Simulation summary

- silicon carbodiimide nitride [Aea2, orthorhombic], substitutional Na on the Si site (Na$_{\mathrm{Si}}$): r²SCAN d$_{min}$(Na–N), q = +3 2.44 Å, Na displacement from the ideal lattice site, charge state +3 3.06 Å, d$_{min}$(Na–N), q = 0 2.42 Å, Na displacement from the ideal lattice site, charge state 0 1.93 Å, d$_{min}$(Na–N), q = -1 2.34 Å, Na displacement from the ideal lattice site, charge state -1 1.53 Å
- alpha-trisilicon tetranitride [P31c, trigonal], substitutional Na on the Si site (Na$_{\mathrm{Si}}$), 6c site, 4-fold coordinated by nitrogen, average site–N distance 1.74 Å: DD-RSH-CAM (remark: this charge state isn't settled) d$_{min}$(Na–N), q = +1 2.29 Å, Na displacement from the ideal lattice site, charge state +1 2.20 Å